[ωB97X-D3(BJ)] intermediate in the gas-phase ligand-exchange reaction Rh(CH₂CHCH₂)(CO)₂ + GeH₄ → RhH(CO)₂ + GeH₃CH₂CHCH₂, singlet spin state, its reacting bonds limited to the old rhodium–carbon and the new rhodium–hydrogen: entropy at 298 K and 1 bar relative to the separated reactants = -144.0 J/(mol K), Rh-Ge distance (additional bond between the two reactants) = 2.42 Å, Rh-Ge Mayer bond order (additional bond between the two reactants) = 0.80, total Hirshfeld charge on the first reactant's atoms = 0.20 e
[ωB97X-D3(BJ)] product-side complex in the gas-phase protolytic ligand exchange RuHCl₃ + H₂ → RuH₂Cl₂ + HCl, total electron spin 0 (remark: a ground state's spin is unsure): entropy at 298 K and 1 bar relative to the separated reactants = -96.7 J/(mol K)
[ωB97X-D3(BJ)] the reactant complex of the gas-phase insertion NbCl5 + SiHCl → Nb(SiHCl2)Cl4, singlet: entropy at 298 K and 1 bar relative to the separated reactants = -161.6 J/(mol K), Nb-H distance (additional bond between the two reactants) = 1.88 Å, Nb-H Mayer bond order (additional bond between the two reactants) = 0.50, total Hirshfeld charge on the first reactant's atoms = 0.06 e
[ωB97X-D3(BJ)] gas-phase HfHCl₃···BH₃ adduct formed prior to ligand exchange to HfH₂Cl₂ and BH₂Cl, total electron spin 0: entropy at 298 K and 1 bar relative to the separated reactants = -151.4 J/(mol K), Hf-B distance (additional bond between the two reactants) = 2.28 Å, Hf-B Mayer bond order (additional bond between the two reactants) = 0.59, Hf-H distance (additional bond between the two reactants) = 2.11 Å, Hf-H Mayer bond order (additional bond between the two reactants) = 0.29, H-B distance (additional bond between the two reactants) = 1.25 Å
[ωB97X-D3(BJ)] an intermediate of the gas-phase ligand exchange Ni(CH2CHCH2)Cp + BCl3 → NiCpCl + BCl2CH2CHCH2, singlet, with both the old and the new bonds: entropy at 298 K and 1 bar relative to the separated reactants = -180.3 J/(mol K), total Hirshfeld charge on the first reactant's atoms = 0.31 e
[ωB97X-D3(BJ)] reactant complex of the gas-phase abstraction W((CH3)3CN)2(N(CH3)2)2 + H → W((CH3)3CN)2(CH3NCH2)(N(CH3)2) + H2, spin-1/2 state: entropy at 298 K and 1 bar relative to the separated reactants = -104.0 J/(mol K), W-H distance (additional bond between the two reactants) = 1.77 Å, W-H Mayer bond order (additional bond between the two reactants) = 0.90, total Hirshfeld charge on the first reactant's atoms = 0.11 e, net spin population on the first reactant's atoms = 0.94
[ωB97X-D3(BJ)] product complex of the gas-phase protolysis Ni(CH2CHCH2)Cp + HN(CH3)2 → Ni(N(CH3)2)Cp + CH3CHCH2, total electron spin 0: entropy at 298 K and 1 bar relative to the separated reactants = -173.8 J/(mol K), total Hirshfeld charge on the first reactant's atoms = 0.17 e
[ωB97X-D3(BJ)] product complex (PC) for the ligand exchange RuHCl₃(g) + BH₃(g) → RuH₂Cl₂(g) + BH₂Cl(g), total electron spin 0 (remark: a ground state's spin is unsure): entropy at 298 K and 1 bar relative to the separated reactants = -138.3 J/(mol K)
[ωB97X-D3(BJ)] product complex of the gas-phase reaction MoH2Cp2 + Si(OH)3(Si(OH)3) → MoH(Si(OH)3)Cp2 + SiH(OH)3, singlet; second reactant: a molecular model of an oxygen vacancy, which is an Si-Si bond; surface modeled: silica: entropy at 298 K and 1 bar relative to the separated reactants = -191.6 J/(mol K), total Hirshfeld charge on the first reactant's atoms = 0.18 e
[ωB97X-D3(BJ)] gas-phase MoH₃Cl···SiH₄ adduct formed prior to ligand exchange to MoH₄ and SiH₃Cl, 2S+1 = 3: entropy at 298 K and 1 bar relative to the separated reactants = -126.2 J/(mol K), Mo-Si distance (additional bond between the two reactants) = 2.70 Å, Mo-Si Mayer bond order (additional bond between the two reactants) = 0.49, total Hirshfeld charge on the first reactant's atoms = -0.06 e, net spin population on the first reactant's atoms = 1.86
[ωB97X-D3(BJ)] reactant complex of the gas-phase protolysis MoH(CH3O)Cp2 + CH3OH → Mo(CH3O)2Cp2 + H2, total electron spin 0: entropy at 298 K and 1 bar relative to the separated reactants = -145.6 J/(mol K), total Hirshfeld charge on the first reactant's atoms = 0.12 e
[ωB97X-D3(BJ)] the reactant complex of the gas-phase oxidative addition IrCl3 + H2O → IrH(OH)Cl3, triplet: entropy at 298 K and 1 bar relative to the separated reactants = -143.4 J/(mol K), total Hirshfeld charge on the first reactant's atoms = -0.28 e, net spin population on the first reactant's atoms = 1.96
[ωB97X-D3(BJ)] precursor complex of the gas-phase O-atom transfer Mo(CH₂CHCHCH₂)₂ + N₂O → MoO(CH₂CHCHCH₂)₂ + N₂, 2S+1 = 3: entropy at 298 K and 1 bar relative to the separated reactants = -159.6 J/(mol K), Mo-N distance (additional bond between the two reactants) = 2.29 Å, Mo-N Mayer bond order (additional bond between the two reactants) = 0.42, total Hirshfeld charge on the first reactant's atoms = 0.33 e, net spin population on the first reactant's atoms = 1.06
[ωB97X-D3(BJ)] product complex (PC) for the ligand exchange MoH(O)₂Br(g) + AlH₃(g) → MoH₂(O)₂(g) + AlH₂Br(g), total electron spin 0: entropy at 298 K and 1 bar relative to the separated reactants = -152.1 J/(mol K), O-Al distance (additional bond between the two reactants) = 1.81 Å, O-Al Mayer bond order (additional bond between the two reactants) = 0.78, total Hirshfeld charge on the first reactant's atoms = -0.02 e
[ωB97X-D3(BJ)] product complex of the gas-phase ligand exchange Ta((CH3)3CN)(N(CH3)2)3 + SiH2I2 → Ta((CH3)3CN)(N(CH3)2)2I + SiH2IN(CH3)2, total electron spin 0: entropy at 298 K and 1 bar relative to the separated reactants = -229.9 J/(mol K), N-Si distance (additional bond between the two reactants) = 1.97 Å, N-Si Mayer bond order (additional bond between the two reactants) = 0.58, total Hirshfeld charge on the first reactant's atoms = 0.36 e
[ωB97X-D3(BJ)] entrance-channel complex for gas-phase formation of Pt(SiF₂CH₃)(CH₃)(CO)₂ from Pt(CH₃)₂(CO)₂ and SiF₂ by insertion, total electron spin 0: entropy at 298 K and 1 bar relative to the separated reactants = -152.5 J/(mol K), total Hirshfeld charge on the first reactant's atoms = 0.23 e
[ωB97X-D3(BJ)] reactant complex of the gas-phase silylation MoH2Cp2 + Si2Cl6 → MoH(SiCl3)Cp2 + SiHCl3, total electron spin 0: entropy at 298 K and 1 bar relative to the separated reactants = -171.1 J/(mol K), total Hirshfeld charge on the first reactant's atoms = -0.05 e
[ωB97X-D3(BJ)] In(CH₃O)Cl₂···CH₃OH precursor complex on the gas-phase protolysis pathway to In(CH₃O)₂Cl + HCl, total electron spin 0: entropy at 298 K and 1 bar relative to the separated reactants = -151.4 J/(mol K), total Hirshfeld charge on the first reactant's atoms = -0.24 e
[ωB97X-D3(BJ)] the product complex of the gas-phase silylation Ga(CH3)3 + Si2Cl6 → Ga(SiCl3)(CH3)2 + SiCl3CH3, singlet: entropy at 298 K and 1 bar relative to the separated reactants = -160.6 J/(mol K), Ga-Cl distance (additional bond between the two reactants) = 2.70 Å, Ga-Cl Mayer bond order (additional bond between the two reactants) = 0.21, total Hirshfeld charge on the first reactant's atoms = 0.01 e
[ωB97X-D3(BJ)] entrance-channel complex for gas-phase formation of Nb(SiCl₃)(CH₃)₃Cl from Nb(CH₃)₃Cl₂ and SiCl₂ by insertion, total electron spin 0: entropy at 298 K and 1 bar relative to the separated reactants = -215.6 J/(mol K), Nb-Cl distance (additional bond between the two reactants) = 2.73 Å, Nb-Cl Mayer bond order (additional bond between the two reactants) = 0.47, total Hirshfeld charge on the first reactant's atoms = -0.02 e
[ωB97X-D3(BJ)] product complex of the gas-phase ligand exchange RhF6 + SiH3N(CH3)2 → Rh(N(CH3)2)F5 + SiH3F, S = 3/2: entropy at 298 K and 1 bar relative to the separated reactants = -124.0 J/(mol K), total Hirshfeld charge on the first reactant's atoms = -0.51 e, net spin population on the first reactant's atoms = 2.03
[ωB97X-D3(BJ)] intermediate of the gas-phase oxidative addition MoHCp(CO)2 + CH4 → MoH2(CH3)Cp(CO)2, S = 0, old bonds retained and new bonds formed, not on the reaction path: entropy at 298 K and 1 bar relative to the separated reactants = -127.4 J/(mol K), total Hirshfeld charge on the first reactant's atoms = -0.07 e
[ωB97X-D3(BJ)] reactant complex of the gas-phase ligand exchange NbCp(CO)4 + AlH3 → NbH(CO)4 + AlH2Cp, total electron spin 0: entropy at 298 K and 1 bar relative to the separated reactants = -137.9 J/(mol K), O-Al distance (additional bond between the two reactants) = 2.10 Å, O-Al Mayer bond order (additional bond between the two reactants) = 0.34, total Hirshfeld charge on the first reactant's atoms = 0.24 e
[ωB97X-D3(BJ)] an intermediate of the gas-phase ligand exchange Mo(CH2CHCH2)4 + BH3 → MoH(CH2CHCH2)3 + BH2CH2CHCH2, singlet, with both the old and the new bonds: entropy at 298 K and 1 bar relative to the separated reactants = -137.5 J/(mol K), total Hirshfeld charge on the first reactant's atoms = 0.30 e
[ωB97X-D3(BJ)] intermediate in the gas-phase ligand-exchange reaction WOF₄ + BCl₃ → WOClF₃ + BCl₂F, total spin 0, having both the existing and the new bonds: entropy at 298 K and 1 bar relative to the separated reactants = -162.9 J/(mol K), total Hirshfeld charge on the first reactant's atoms = 0.13 e
[ωB97X-D3(BJ)] MoCl₅···CH₃CH₂OH precursor complex on the gas-phase protolysis pathway to Mo(CH₃CH₂O)Cl₄ + HCl, spin-1/2 state: entropy at 298 K and 1 bar relative to the separated reactants = -165.8 J/(mol K), total Hirshfeld charge on the first reactant's atoms = -0.19 e, net spin population on the first reactant's atoms = 1.00
[ωB97X-D3(BJ)] Al(CH₃)(NH₂)Cl···NH₃ precursor complex on the gas-phase protolysis pathway to Al(NH₂)₂Cl + CH₄, total electron spin 0: entropy at 298 K and 1 bar relative to the separated reactants = -131.5 J/(mol K), total Hirshfeld charge on the first reactant's atoms = -0.32 e
[ωB97X-D3(BJ)] Ru(CO)₄···HF precursor complex on the gas-phase oxidative-addition pathway to RuHF(CO)₄, total electron spin 0: entropy at 298 K and 1 bar relative to the separated reactants = -123.9 J/(mol K), total Hirshfeld charge on the first reactant's atoms = 0.17 e
[ωB97X-D3(BJ)] reactant complex of the gas-phase oxidative addition Rh(C2H4)(acac) + HBr → RhH(C2H4)(acac)Br, singlet; acac: acetylacetonate: entropy at 298 K and 1 bar relative to the separated reactants = -142.1 J/(mol K), total Hirshfeld charge on the first reactant's atoms = -0.19 e
[ωB97X-D3(BJ)] reactant complex of the gas-phase ligand exchange Sc(Me-amd)Cp2 + BH3 → ScHCp2 + BH2N(C(CH3)(NCH3))(CH3), singlet; Me-amd: N,N'-dimethylacetamidinate: entropy at 298 K and 1 bar relative to the separated reactants = -190.7 J/(mol K), total Hirshfeld charge on the first reactant's atoms = 0.40 e
[ωB97X-D3(BJ)] product complex of the gas-phase abstraction Rh(EtCp)(chd) + F → Rh(cyclo[CH2CHCHCHCHCH])(EtCp) + HF, doublet; chd: 1,3-cyclohexadiene: entropy at 298 K and 1 bar relative to the separated reactants = -103.9 J/(mol K), total Hirshfeld charge on the first reactant's atoms = 0.23 e, net spin population on the first reactant's atoms = 1.00
[ωB97X-D3(BJ)] Ta(OH)₃Cl₂···H₂O precursor complex on the gas-phase protolysis pathway to Ta(OH)₄Cl + HCl, total electron spin 0: entropy at 298 K and 1 bar relative to the separated reactants = -135.6 J/(mol K), total Hirshfeld charge on the first reactant's atoms = -0.19 e